Task: estimate the DFT (PBEsol) result for Co3Si2 in #123.
Answer: net magnetic moment 0.5 μB per atom